r²SCAN+D3(BJ)-ATM predicts that In4PAs3 (space group Cmm2) has a volume per atom of 27.5 Å³/atom.

DFT-PBEsol gives trigonal B2NP (space group P3m1, no. 156) (remark: without LO-TO splitting) a highest Γ-point phonon frequency of 964 1/cm.

DFT-PBEsol gives rhombohedral K2ClBr (space group R-3m, no. 166) (on the lattice of Tl2ClBr) a static relative permittivity of 5.5.

SCAN gives trigonal magnesium tin nitride (space group P3m1, no. 156) (remark: doubtful: it includes the strain energy of another functional's geometry) a formation energy of -0.34 eV atom⁻¹.